[r²SCAN] Ag at the [-111] Σ13 (431) symmetric tilt grain boundary in fcc Cu, most stable site, one solute atom per 0.98 nm²: nearest Cu neighbour distance from the Ag solute = 2.59 Å, q_Bader of the Ag solute = -0.07 e, site volume of the Ag solute from Voronoi tessellation = 14.7 Å3
[HSE06 on r2SCAN+rVV10 geometries] calcium-doped ZnO, rocksalt phase, doping level 33.3% of cation sites, stress-free, one quasi-random Zn32Ca16O48 cell (remark: the same calculation in r2SCAN+rVV10 missed its lab check): relative energy with respect to the wurtzite phase = 109.1 meV per formula unit
[r²SCAN] P21/c monoclinic phase of Hf0.5Zr0.5O2 with Sc dopants at 6.25% of cation sites and charge-neutralizing O vacancies at 1.56% of sites, clamped to the polar phase's (001) plane at -3% biaxial strain, in its own lowest orientation, one quasi-random Hf15Zr15Sc2O63 cell (remark: not checked against measurements): mean static dielectric constant at fixed strain = 17.4, out-of-plane static dielectric constant (constant strain, long axis parallel to the film normal, twofold axis perpendicular to it) = 15.4, mean optical dielectric constant = 4.70, lowest principal low-frequency permittivity at constant strain, electronic plus ionic = 15.0, intermediate principal value of the clamped static dielectric tensor = 18.3, largest principal static dielectric constant at fixed strain = 19.0
[r2SCAN+rVV10] fluorinated wurtzite ZnO(0001), with 5.6 bridging F per nm², after replacing 5.5 O per nm² by 2 F each, 1.08 nm² cell (remark: the polar slab has an unscreened field): average Bader charge, before surface modification, on surface Zn atoms that receive 1 added F = 1.29 e, q_Zn from Bader analysis, averaged over surface Zn with 1 bonded added F, after modification = 1.32 e, initial mean bond distance to back-bonded O neighbors, intact bonds, for surface Zn that takes up 1 added F = 1.971 Å, average backbond length to O after the modification for surface Zn bound to 1 of the added F (intact backbonds only) = 1.946 Å
[PBEsol (partly with r2SCAN force constants) + T-matrix and Boltzmann transport] rutile stannic oxide, boron at the tin position, charge -1, B relaxed off the site, like an interstitial beside a vacancy, no free-carrier scattering, 1e20 defects/cm³, averaged over directions (remark: the same calculation in r2SCAN missed its lab check on dopants that give free carriers; the defect's scattering is probably a little low): phonon thermal conductivity at room temperature with defect-induced force-constant changes but no mass difference = 22.1 W/m·K
[optB88-vdW//r2SCAN+rVV10] Si0.5Ge0.5(100), with OH on each dimer's Si and H on its Ge, on alternate sides of the row, reaction OH* + BuSH → SBu* + H2O (BuSH = butanethiol), 1.22 nm² cell (remark: not checked against measurements; one random arrangement of the alloy): reaction energy from the separated reactants to the adsorbed products = -0.59 eV, reaction energy to the fully separated products, referenced to the separated reactants = -0.10 eV, ΔE_rxn (separated reactants → separated products, surface annealed) = -0.22 eV, product desorption energy = 0.49 eV
[HSE06 (partly with r2SCAN force constants) + T-matrix and Boltzmann transport] AlAs (aluminium arsenide), sulfur at the arsenic position, charge +1, no free-carrier scattering, 1e20 defects/cm³ (remark: the same calculation in r2SCAN missed its lab check on dopants that give free carriers; the defect's scattering is probably a little low): LTC at room temperature with a 20 nm boundary MFP = 7.97 W/m·K, LTC at room temperature with a 100 nm boundary MFP = 19.3 W/m·K, LTC at room temperature with a 1000 nm boundary MFP = 41.2 W/m·K
[PBE0-D3(BJ)/SMD//B3LYP-D4] Si-Si cleavage reaction between F⁻(aq) and the Si(SiH3)F2-SiH3 cluster model of silicon, 3 further explicit waters, etchant at 1 mol/L, associative path (remark: this method missed its lab check; no saddle was found, so a constrained structure stands in for it): relative Gibbs energy of TS2 (Si-Si cleavage, 25 °C, separated reactants = 0) = 57.9 kJ mol⁻¹
[PBEsol on HSE06 geometries] α-quartz SiO2 [P3221], Ag on Si's site, charge -2, spin 1/2, about C2 symmetry, nucleus: O with 2 Si at 1.62 to 1.65 Å, 4.43 Å from the atom with the most spin, mean of 2 alike: a_iso(¹⁷O) = -1.57 MHz, anisotropic ¹⁷O hyperfine coupling constant b (A∥ = a + 2b) = -2.17 MHz, eQV_zz/h at the ¹⁷O nucleus = -4.49 MHz, net unpaired spin inside the atomic Voronoi polyhedron = 0.012 electrons
[HSE06] AlN (aluminium nitride), mercury at the aluminum position, in its lowest form at each charge (remark: not checked against measurements): E(−/0) - E_VBM = 1.23 eV, pressure coefficient of the (0/-1) transition level relative to the valence band maximum = 4 meV/GPa, pressure coefficient of the energy separation from the (0/-1) level up to the CBM = 40 meV/GPa
[transition-state theory on r2SCAN+rVV10] bare (100) face of TiN, dicarbonyl(methylcyclopentadienyl)(nitrosyl)molybdenum adsorbed on a full inhibitor layer of acetylacetone (enol) (bound by Hacac → C5H7O2* + ½ H2; 3.4 per nm²), less one molecule per cell,, 1.78 nm² cell, gas at 10 Pa (remark: not checked against measurements; it binds more strongly between the inhibitors; with estimated vibrations): log10 of the equilibrium site occupancy (fraction of sites) by the intact molecule at 250 °C, neglecting reactions = -9.2
[r2SCAN on r2SCAN+rVV10 geometries] surface-hydroxylated m-HfO2(-111) (2.3 OH_t and 2.3 OH_br per nm²), C atom (in C7H9Ru; bonded to 3 C and Ru) of the adsorbed product of the step O-H* + Ru(EtCp)(dmpd) → O-Ru(EtCp)* + Hdmpd (dmpd = 2,4-dimethylpentadienyl), coverage 0.76 per nm² (remark: the product may have lower forms): ground-state Bader charge of C = -0.06 e, Bader charge on core-ionised C, counting the hole's positive charge = -1.15 e, Bader electron gain ΔN of the adsorbate in response to core ionization (overestimates the transferred charge) = 0.28